Calculated properties

compound & symmetry & functional & formation energy [eV per atom] \\
\hline
Sc2CuSi3 & Fmmm & r2SCAN & -0.6 \\